DFT results

| Compound | Symmetry | Case | Functional | Remark | Mode frequency (harmonic) [cm-1] |
|---|---|---|---|---|---|
| hafnon (HfSiO4) | - | B_Si-V_O, charge +1, Cs symmetry, local vibrational mode: the 3rd highest of 3, in a phonon gap | PBEsol at r²SCAN's lattice | its lab check passed, but had no case like this | 696 |
| 2H-WSe2 | P63/mmc | N on Se's site, 2H polytype, at the measured lattice, charge -1, C3v symmetry, local vibrational mode: the 2nd highest of 3, mainly a stretch of W-N, degenerate | HSE06 | - | 580 |